Formula & Space group & System & Functional & Remark & Surface energy [J/m2] \\
\hline
MgCuInTe3 & Cm & (010) surface, 8.9 Å film & r2SCAN meta-GGA & - & 0.3 \\
BaAg$_2$BSe$_4$(100) slab & I$\bar{4}$2m, no. 121 & slab thickness = 6.8 Å & SevenNet-0 (machine-learned potential) & - & 0.2 \\
In$_5$N$_2$P$_3$(010) slab & Cm, no. 8 & slab thickness = 5.8 Å & optB88-vdW & doubtful: it includes the strain energy of another functional's geometry & 0.9 \\
PtNi3Al4 & I4/mmm & (100) surface, 6.2 Å film & HISS & doubtful: it includes the strain energy of another functional's geometry & 1.7 \\
Ge3SSeTe(0 1 0) & Cm & 4.0 Å thin film & PET-OMat-S (machine-learned potential) & - & 0.2 \\
magnesium tantalum nitride MgTaN$_2$ & I4$_1$/amd, no. 141 & (101) surface plane, slab thickness = 7.7 Å & rev-vdW-DF2 & doubtful: it includes the strain energy of another functional's geometry & 2.6 \\
SrCa5Zn4 & P4/mmm & (110) surface, 10.4 Å film & PET-OMat-S (machine-learned potential) & - & 0.5 \\
indium aluminum telluride InAlTe$_3$ & P2$_1$/c, no. 14 & (010) surface plane, slab thickness = 12.2 Å & PBEsol+D3(BJ) & doubtful: it includes the strain energy of another functional's geometry & 0.5 \\
AgF2H & R-3m & (11-20) surface, 9.2 Å film & r2SCAN meta-GGA & - & 0.3 \\
TiSnS4 & Imma & (110) surface, 7.5 Å film & DFT-LDA & - & 0.5 \\
ReB2-type ruthenium diboride(10$\bar{1}$0) slab & - & slab thickness = 5.0 Å & DFT-LDA & doubtful: it includes the strain energy of another functional's geometry & 2.7 \\
Cd$_4$ZnS$_4$Se(11$\bar{2}$0) slab & R3m, no. 160 & slab thickness = 8.2 Å & DFT (PBEsol) & - & 0.4 \\
La3CuO6 & P2/m & (110) surface, 12.6 Å film & MACE-MPA-0+D3(BJ) (machine-learned potential) & - & 0.9 \\
indium bismuth telluride In$_3$BiTe & P2$_1$/m, no. 11 & (010) surface plane, slab thickness = 9.4 Å & HSE06 hybrid DFT & doubtful: it includes the strain energy of another functional's geometry & 0.2 \\
GaAl$_4$P$_2$As$_3$(100) slab & I$\bar{4}$m2, no. 119 & slab thickness = 4.0 Å & GAM & doubtful: it includes the strain energy of another functional's geometry & 0.5 \\
yttrium selenide fluoride(11$\bar{2}$0) slab & P6$_3$/mmc, no. 194 & slab thickness = 7.9 Å & r2SCAN meta-GGA & - & 0.7 \\